{"formula": "(100)-oriented Al2O3 surface", "sg": "Pbcn", "case": "d_slab = 14.2 Å", "xc": "DFT (LDA)", "VBM depth below vacuum [eV]": 6.40}
{"formula": "W2Mo2Se6TeS", "case": "sheet", "xc": "optB86b-vdW", "remark": "doubtful", "E_vac − E_CBM [eV]": 4.01}
{"formula": "(11-20)-oriented NiTeSe surface", "sg": "P3m1", "case": "d_slab = 5.6 Å", "xc": "revPBE", "surface energy γ [J/m2]": 0.55}
{"formula": "InAg", "sg": "P-6m2", "xc": "DFT-PBEsol", "cell volume per atom [Å³ per atom]": 19.9}
{"formula": "CdHgS2", "case": "(11-20) film, about 8 Å thick ({110} on the underlying cubic axes)", "xc": "RPBE+D3", "VBM depth below vacuum [eV]": 5.74}
{"formula": "MoO3-II", "case": "2D sheet, 2-layer-thick film", "xc": "SCAN", "VBM depth below vacuum [eV]": 8.88, "expt.": "MoO3 (Pnma): ionisation energy 9.5 eV"}
{"formula": "(100)-oriented ordered Cd0.2Zn0.8S0.2Se0.8 surface", "sg": "Imm2", "case": "d_slab = 6.1 Å", "xc": "PBE+D3", "remark": "doubtful: it includes the strain energy of another functional's geometry", "surface energy γ [J/m2]": 0.62}
{"formula": "ordered TaAs0.5P0.5", "sg": "Imm2", "case": "Si-on-P substitution, -1% equibiaxial strain parallel to (001), a {001} plane of the underlying tetragonal lattice, Si doping level 20%", "xc": "DFT-r2SCAN", "density of states within about 0.4 eV of the Fermi energy [states/eV per atom]": 0.229}
{"formula": "(110)-oriented Al2RhRu surface", "sg": "P4/mmm", "case": "d_slab = 10.5 Å", "xc": "PW91", "remark": "doubtful: it includes the strain energy of another functional's geometry", "surface energy γ [J/m2]": 2.10}
{"formula": "ordered Cd0.5Zn0.5O", "sg": "P3m1", "case": "neutral missing Cd atom (site 3 of 3), 36 atoms per supercell", "xc": "PW91", "remark": "doubtful: the moment doesn't fit the electron count, so bands are partly filled on this k-mesh", "total spin magnetic moment of the cell [Bohr magnetons]": 1.746, "maximum atom-resolved spin moment [Bohr magnetons]": 0.330}
{"formula": "(010)-oriented ZnHg2Te3 surface", "sg": "Imm2", "case": "d_slab = 6.9 Å", "xc": "DFT-PBEsol", "VBM depth below vacuum [eV]": 5.04}
{"formula": "(11-20)-oriented ordered Cd0.5Zn0.5Se0.5Te0.5 surface", "sg": "P3m1", "case": "d_slab = 8.7 Å", "xc": "HSE03", "VBM depth below vacuum [eV]": 5.88}
{"formula": "HfZrGeTiO8", "sg": "I-4", "xc": "MACE-MPA-0+D3(BJ) (machine-learned potential)", "remark": "doubtful: the cell and its end members may not have kept one structure", "mixing energy relative to HfZr2TiO8 and HfGe2TiO8 in the I-4 structure [meV/atom]": -46.74}
{"formula": "(111)-oriented bcc Mo surface", "case": "d_slab = 6.3 Å", "xc": "DFT-PBEsol", "mean nearest-neighbour distance [Å]": 2.593, "film thickness (nucleus to nucleus) [Å]": 5.014, "smallest interatomic separation [Å]": 2.507}
{"formula": "TiO2(B)", "case": "(001) facet, d_slab = 12.4 Å", "xc": "DFT (LDA)", "mean nearest-neighbour distance [Å]": 1.836, "film thickness (nucleus to nucleus) [Å]": 10.77, "smallest interatomic separation [Å]": 1.762}
{"formula": "Lu2YBi3O9", "sg": "P31m", "xc": "SCAN", "remark": "doubtful: it includes the strain energy of another functional's geometry", "formation energy from the elements [eV/atom]": -2.52}